1. AbA-BcB-CbC-stacked 3-layer MoS2, stacking listed bottom to top, anions in uppercase: rev-vdW-DF2 (remark: not checked against measurements) mean on-site electrostatic potential of layer 2 with respect to that of layer 1 (layers labeled from the bottom) -53.0 mV, mean on-site electrostatic potential of layer 3 with respect to that of layer 2 (layers labeled from the bottom) -10.2 mV